DFT (PBEsol) gives a cadmium-on-indium substitution (site 2 of 3) in Al2GaIn3Sb6 [Cm, No. 8] (11.1% Cd) a unit cell dimension a of 14.89 angstrom, a length of lattice vector b of 4.475 angstrom, a cell length c of 12.61 angstrom, an avg. dopant–NN distance (4 neighbors) of 2.758 angstrom and a change in cell volume per atom of -0.498 %.
MACE-MPA-0 (machine-learned potential) gives Cd4S3O [Pm-3m, No. 221] (remark: doubtful: the cell and its end members may not have kept one structure) an energy relative to the composition-weighted average of CdO and CdS in their Fm-3m forms of 129.9 meV atom⁻¹.